When Ca2CuZn4Si3 (space group P-4m2) is calculated with r2SCAN meta-GGA, the mean Bader charge (Ca) is 1.39 e, the mean Bader charge (Cu) is -0.28 e, the mean Bader charge (Zn) is -0.08 e and the mean Bader charge (Si) is -0.73 e. When Zn2InO2(PO4) (space group C2/c) is calculated with r2SCAN meta-GGA, the mean Bader charge (Zn) is 1.37 e, the mean Bader charge (In) is 2.02 e, the mean Bader charge (P) is 3.88 e and the mean Bader charge (O) is -1.44 e. When BaK4P2S8 (space group Ibam) is calculated with r²SCAN+rVV10, the mean Bader charge (K) is 0.84 e, the mean Bader charge (Ba) is 1.49 e, the mean Bader charge (P) is 1.62 e and the mean Bader charge (S) is -1.01 e. We ran r²SCAN+rVV10 on BiBr6Fr2Na (space group Fm-3m) and found that its mean Bader charge (Fr) is 0.88 e, its mean Bader charge (Na) is 0.87 e, its mean Bader charge (Bi) is 1.55 e and its mean Bader charge (Br) is -0.70 e.